DFT results

compound, symmetry, case, functional, result
As3Co2Fe2PPd4, "Fmm2, #42", +2.4% shear strain between [010] and [001], PET-OMat-S (machine-learned potential), total energy per atom referenced to zero strain 0.430 meV per atom; shear stress 0.492 GPa
HfSe2Te2Zr, "P2/m, #10", +1.5% uniaxial strain along [100], r2SCAN+rVV10+SOC, total energy per atom referenced to zero strain 0.603 meV per atom; uniaxial stress σ (positive in tension) 0.440 GPa
Na2Sb2Th, "P-3m1, #164", +0.75% shear strain between [1-100] and [11-20], DFT-PBEsol, total energy per atom referenced to zero strain 0.123 meV per atom; shear stress 0.171 GPa
phosphorus, "R-3m, #166", +2.4% uniaxial strain along [0001], DFT (LDA), total energy per atom referenced to zero strain 0.876 meV per atom; uniaxial stress σ (positive in tension) 0.496 GPa
BaCuSb, P63/mmc, +0.5% biaxial strain in the (10-10) plane, CHGNet 0.3.0+D3(BJ) (machine-learned potential), total energy per atom referenced to zero strain 0.163 meV per atom; direction-averaged in-plane stress σ_ip (positive for tension) 0.187 GPa
AlB8InP6Sb4, "Pm, #6", +1% uniaxial strain along [010], DFT-PBEsol, total energy per atom referenced to zero strain 0.896 meV per atom; uniaxial stress σ (positive in tension) 1.935 GPa
NbCo4Pt, F-43m, "+3% biaxial strain in the (001) plane, other dimensions held", DFT (LDA), total energy per atom referenced to zero strain 37.86 meV per atom; direction-averaged in-plane stress σ_ip (positive for tension) 15.24 GPa
Co6Ge6Hf, "P6/mmm, #191", +1.6% biaxial strain in the (10-10) plane, PET-MAD-S 1.6 (machine-learned potential), total energy per atom referenced to zero strain 7.569 meV per atom; direction-averaged in-plane stress σ_ip (positive for tension) 5.728 GPa